ordered Ga₀.₅Al₀.₅As₀.₂₅P₀.₇₅ [Fmm2]
functional: PBE+D4
hole effective mass mh* harmonically averaged over directions: 0.252 m_e